First-principles data

compound	symmetry	case	functional	result
AgAs2BiSe6	-	2D form	PBEsol	theoretical min. direct gap 0.695 eV
Na2LaInSe4	P2/m	on the lattice of Na2LaBiSe4	WC	theoretical min. direct gap 0.385 eV
C18H14O2S2	P-1, No. 2	-	GW (G0W0 from r2SCAN)	theoretical min. direct gap 2.539 eV
CuGaTeS	Cc, No. 9	+2% equibiaxial strain in (001), other strain components zero	B3PW91	theoretical min. direct gap 1.730 eV
Sr2AlNbO6	P4/mmm, No. 123	-	LDA	theoretical min. direct gap 1.190 eV
Tl2ZnF4	I4/mmm, No. 139	+2% (001) biaxial strain	HSE06	theoretical min. direct gap 5.020 eV; median energy of optical excitations 8.795 eV; E(ε) − E(0) 2.220 meV per atom; mean in-plane stress σ∥ (positive = tensile) 1.183 GPa
C6H4F8N2O6	P-1	+1.6% biaxial strain in the (100) plane	vdW-DF-C09	theoretical min. direct gap 4.264 eV
K2CdGe	Cmcm	-	HSE06	theoretical min. direct gap 0.771 eV